With DFT (PBEsol), we obtain for TaInO4 (space group #63) a polycrystalline shear modulus in the Voigt-Reuss-Hill approximation of 35.03 GPa, a VRH-averaged elastic modulus E of 90.27 GPa, a Poisson's ratio (Hill) of 0.289, an aggregate compressional wave velocity VP of 4.184 km/s and a transverse elastic wave velocity in the polycrystal of 2.280 km/s.

With Stillinger-Weber (force field), we obtain for CdZn3Se3Te (space group Imm2) a polycrystalline shear modulus in the Voigt-Reuss-Hill approximation of 30.47 GPa, a VRH-averaged elastic modulus E of 79.16 GPa, a maximum zone-centre phonon frequency ω_max of the modelled cell of 315.8 cm^-1, an energy difference ΔE with respect to the R3m ordered configuration of 2.315 meV/atom, a Poisson's ratio (Hill) of 0.299 and an aggregate compressional wave velocity VP of 4.397 km/s.

Calculations on Sn8Au2Pd3Co (space group #6) with PET-OMat-S (machine-learned potential) yield a polycrystalline shear modulus in the Voigt-Reuss-Hill approximation of 23.26 GPa, a VRH-averaged elastic modulus E of 63.39 GPa, a Poisson's ratio (Hill) of 0.362, an aggregate compressional wave velocity VP of 3.406 km/s, a transverse elastic wave velocity in the polycrystal of 1.583 km/s and a Debye characteristic temperature from elastic data of 189.4 K.

With MACE-MPA-0 (machine-learned potential), we obtain for ZrAlNi6 (space group P4/mmm) a polycrystalline shear modulus in the Voigt-Reuss-Hill approximation of 79.05 GPa, a VRH-averaged elastic modulus E of 206.1 GPa, an elastic stiffness c11 of 287.9 GPa, an elastic stiffness c12 of 93.31 GPa, an elastic stiffness c13 of 139.7 GPa and an elastic stiffness c33 of 250.4 GPa.

Calculations on CuAg7 (space group #225) with MACE-MPA-0 (machine-learned potential) yield a polycrystalline shear modulus in the Voigt-Reuss-Hill approximation of 27.86 GPa, a VRH-averaged elastic modulus E of 75.49 GPa, an elastic stiffness c11 of 105.8 GPa, an elastic stiffness c12 of 76.93 GPa, an elastic stiffness c44 of 43.22 GPa and a Poisson's ratio (Hill) of 0.355.

Calculations on HgCu4S5 (space group I-4) with SevenNet-0 (machine-learned potential) yield a polycrystalline shear modulus in the Voigt-Reuss-Hill approximation of 12.45 GPa, a VRH-averaged elastic modulus E of 35.44 GPa, an elastic stiffness c11 of 89.59 GPa, an elastic stiffness c12 of 68.06 GPa, an elastic stiffness c13 of 72.17 GPa and an elastic stiffness c33 of 85.40 GPa.

Calculations on PbCu2BeSe4 (space group #40) with MACE-MPA-0 (machine-learned potential) yield a polycrystalline shear modulus in the Voigt-Reuss-Hill approximation of 15.75 GPa, a VRH-averaged elastic modulus E of 42.97 GPa, a maximum zone-centre phonon frequency ω_max of the modelled cell of 443.7 cm^-1, an energy difference ΔE with respect to the I-42m ordered configuration of 12.15 meV/atom, a Poisson's ratio (Hill) of 0.364 and an aggregate compressional wave velocity VP of 3.523 km/s.

With MACE-MPA-0 (machine-learned potential), we obtain for ZnAu4 (space group #139) a polycrystalline shear modulus in the Voigt-Reuss-Hill approximation of 15.73 GPa, a VRH-averaged elastic modulus E of 45.28 GPa, an elastic stiffness c11 of 137.4 GPa, an elastic stiffness c12 of 111.5 GPa, an elastic stiffness c13 of 122.5 GPa and an elastic stiffness c33 of 135.7 GPa.

Calculations on AgPt8 (space group #139) with SevenNet-l3i5 (machine-learned potential) yield a polycrystalline shear modulus in the Voigt-Reuss-Hill approximation of 50.14 GPa, a VRH-averaged elastic modulus E of 138.8 GPa, an elastic stiffness c11 of 278.3 GPa, an elastic stiffness c12 of 133.7 GPa, an elastic stiffness c13 of 180.6 GPa and an elastic stiffness c33 of 246.7 GPa.

With MACE-MPA-0 (machine-learned potential), we obtain for AgCo3Al (space group #160) a polycrystalline shear modulus in the Voigt-Reuss-Hill approximation of 61.60 GPa, a VRH-averaged elastic modulus E of 161.7 GPa, an elastic stiffness c11 of 257.0 GPa, an elastic stiffness c12 of 112.6 GPa, an elastic stiffness c13 of 74.29 GPa and an elastic stiffness c33 of 256.9 GPa.

With PET-OMat-S (machine-learned potential), we obtain for YPt2Ni (space group P4/mmm) a polycrystalline shear modulus in the Voigt-Reuss-Hill approximation of 64.89 GPa, a VRH-averaged elastic modulus E of 170.3 GPa, an elastic stiffness c11 of 207.2 GPa, an elastic stiffness c12 of 117.8 GPa, an elastic stiffness c13 of 122.8 GPa and an elastic stiffness c33 of 221.3 GPa.

With PET-OMat-S (machine-learned potential), we obtain for ZrCuP2 (space group #129) a polycrystalline shear modulus in the Voigt-Reuss-Hill approximation of 71.15 GPa, a VRH-averaged elastic modulus E of 181.6 GPa, an elastic stiffness c11 of 231.4 GPa, an elastic stiffness c12 of 84.20 GPa, an elastic stiffness c13 of 94.48 GPa and an elastic stiffness c33 of 207.8 GPa.

With PET-OMat-S (machine-learned potential), we obtain for V2NbP (space group #63) a polycrystalline shear modulus in the Voigt-Reuss-Hill approximation of 99.10 GPa, a VRH-averaged elastic modulus E of 253.9 GPa, a Poisson's ratio (Hill) of 0.281, an aggregate compressional wave velocity VP of 7.026 km/s, a transverse elastic wave velocity in the polycrystal of 3.877 km/s and a Debye characteristic temperature from elastic data of 531.0 K.

Calculations on Cu3Ni2 (space group #71) with SevenNet-l3i5 (machine-learned potential) yield a polycrystalline shear modulus in the Voigt-Reuss-Hill approximation of 60.55 GPa, a VRH-averaged elastic modulus E of 163.7 GPa, a Poisson's ratio (Hill) of 0.352, an aggregate compressional wave velocity VP of 5.383 km/s, a transverse elastic wave velocity in the polycrystal of 2.575 km/s and a Debye characteristic temperature from elastic data of 385.3 K.

Calculations on SrI2 (space group #166) with r2SCAN+D3(BJ) yield a polycrystalline shear modulus in the Voigt-Reuss-Hill approximation of 5.82 GPa, a VRH-averaged elastic modulus E of 14.93 GPa, an elastic stiffness c11 of 24.15 GPa, an elastic stiffness c12 of 8.03 GPa and an elastic stiffness c13 of 7.14 GPa.

With SevenNet-0 (machine-learned potential), we obtain for GaYCl6 (space group #148) (constrained to the BiGaCl6 lattice) a polycrystalline shear modulus in the Voigt-Reuss-Hill approximation of 12.50 GPa, a VRH-averaged elastic modulus E of 24.77 GPa, an elastic stiffness c11 of 23.44 GPa, an elastic stiffness c12 of -7.83 GPa, an elastic stiffness c13 of 3.77 GPa and an elastic stiffness c33 of 33.76 GPa.

Calculations on Sr3TiGeO7 (space group I4mm) with MACE-MPA-0+D3(BJ) (machine-learned potential) yield a polycrystalline shear modulus in the Voigt-Reuss-Hill approximation of 87.79 GPa, a VRH-averaged elastic modulus E of 218.9 GPa, an elastic stiffness c11 of 259.5 GPa, an elastic stiffness c12 of 76.03 GPa, an elastic stiffness c13 of 90.88 GPa and an elastic stiffness c33 of 261.5 GPa.

Calculations on V4CrS4 (space group I4/m) with PET-OMat-S (machine-learned potential) yield a polycrystalline shear modulus in the Voigt-Reuss-Hill approximation of 75.80 GPa, a VRH-averaged elastic modulus E of 187.1 GPa, an elastic stiffness c11 of 205.1 GPa, an elastic stiffness c12 of 102.3 GPa, an elastic stiffness c13 of 66.96 GPa and an elastic stiffness c33 of 181.8 GPa.

Calculations on Ga5N3PAs (space group #44) with PET-MAD-S 1.6 (machine-learned potential) yield a polycrystalline shear modulus in the Voigt-Reuss-Hill approximation of 65.59 GPa, a VRH-averaged elastic modulus E of 168.2 GPa, a Poisson's ratio (Hill) of 0.282, a Vickers hardness (empirical model) of 9.904 GPa, an aggregate compressional wave velocity VP of 6.234 km/s and a transverse elastic wave velocity in the polycrystal of 3.436 km/s.

With PET-OMat-S (machine-learned potential), we obtain for La2Te3 (space group #70) a polycrystalline shear modulus in the Voigt-Reuss-Hill approximation of 12.73 GPa, a VRH-averaged elastic modulus E of 32.65 GPa, a Poisson's ratio (Hill) of 0.282, an aggregate compressional wave velocity VP of 2.832 km/s, a transverse elastic wave velocity in the polycrystal of 1.560 km/s and a Debye characteristic temperature from elastic data of 149.0 K. In experiments on La2Te3 (Th3P4 type, I-43d), the Debye temperature is 190 K (calorimetric, from heat capacity at 70 K).

With SevenNet-l3i5 (machine-learned potential), we obtain for CrVC (space group #162) a polycrystalline shear modulus in the Voigt-Reuss-Hill approximation of 74.28 GPa, a VRH-averaged elastic modulus E of 201.9 GPa, an elastic stiffness c11 of 328.5 GPa, an elastic stiffness c12 of 181.4 GPa, an elastic stiffness c13 of 195.3 GPa and an elastic stiffness c33 of 354.3 GPa.

Calculations on Sn2MgPbTe4 (space group #65) with r2SCAN meta-GGA yield a polycrystalline shear modulus in the Voigt-Reuss-Hill approximation of 26.24 GPa, a VRH-averaged elastic modulus E of 65.88 GPa, a Poisson's ratio (Hill) of 0.255, an aggregate compressional wave velocity VP of 3.514 km/s, a transverse elastic wave velocity in the polycrystal of 2.015 km/s and a Debye characteristic temperature from elastic data of 211.1 K.

Calculations on PdRu3Hf8 (space group #123) with PET-OMat-S (machine-learned potential) yield a polycrystalline shear modulus in the Voigt-Reuss-Hill approximation of 60.64 GPa, a VRH-averaged elastic modulus E of 159.5 GPa, an elastic stiffness c11 of 263.2 GPa, an elastic stiffness c12 of 83.06 GPa, an elastic stiffness c13 of 105.4 GPa and an elastic stiffness c33 of 190.6 GPa.

Calculations on RhRb5TeO2 (space group #123) (constrained to the Rb5RhSeO2 lattice) with DFT (PBEsol) yield a polycrystalline shear modulus in the Voigt-Reuss-Hill approximation of 11.32 GPa, a VRH-averaged elastic modulus E of 29.72 GPa, an elastic stiffness c11 of 46.35 GPa, an elastic stiffness c12 of 10.77 GPa, an elastic stiffness c13 of 16.10 GPa and an elastic stiffness c33 of 63.46 GPa.